First-principles data

Compound & Case & Functional & Result \\
\hline
Ga1 N1 & H interstitial next to As replacing N (Hᵢ–As_N), charge +1, Cs symmetry & HSE06 at r2SCAN's lattice & H–N bond length at the defect (72-site supercell, single k-point) 1.029 angstrom \\
Al1 N1 & H interstitial next to Zn replacing Al (Hᵢ–Zn_Al), charge 0, C3v symmetry & r2SCAN & length of the defect's H-N bond 1.015 angstrom; net integrated spin magnetization 0 μ_B \\